1. tetragonal Al₂CFe₂Y in P4/mmm, #123, (103) surface, NM calculation: DFT (PBEsol) work function φ 3.96 eV
2. monoclinic C₄Mn₃V₃ in C2/m, #12, (001) surface: r2SCAN meta-GGA work function φ 4.45 eV
3. monoclinic HfO₄W in P2₁/c, #14, (011) surface: r2SCAN meta-GGA work function φ 4.83 eV
4. W2MnB4 in Immm, (112) surface: DFT (PBEsol) work function φ 4.90 eV
5. trigonal AuNi₂Pd₂ in P3̄m1, #164, (011̄2) surface: r2SCAN meta-GGA work function φ 4.90 eV
6. orthorhombic Ge₂Pt₃ in Pnma, #62, (100) surface: r2SCAN meta-GGA work function φ 4.89 eV
7. tetragonal GaGe₂Ru₃ in P4/mmm, #123, (103) surface: r2SCAN meta-GGA work function φ 4.77 eV
8. hexagonal B₄C₃Ta₂TiW₂ in P6̄m2, #187, (112̄0) surface: r2SCAN meta-GGA work function φ 4.61 eV
9. ThCr2Si2-type As₂BaPd₂ in I4/mmm, #139, (105) surface: r2SCAN meta-GGA work function φ 3.03 eV
10. tetragonal Ru₃Si₂V in P4/nmm, #129, (001) surface: r2SCAN meta-GGA work function φ 4.81 eV
11. tetragonal CuNi₅Pd₂ in P4/mmm, #123, (103) surface: DFT (PBEsol) work function φ 5.02 eV
12. orthorhombic CrRuY in Imma, #74, (121) surface: r2SCAN meta-GGA work function φ 3.56 eV